Simulation summary

crystal  space group  functional  mean atomic volume [Å³/atom]
InGa5P6  P-4m2  r2SCAN meta-GGA  21
CaTiPt2Sn  I-4m2  optB86b-vdW  21